Within r2SCANh, Sc2HfPb2N2 (scandium hafnium lead nitride) in P-3m1, trigonal is found to have a volume of 18.1 Å3/atom.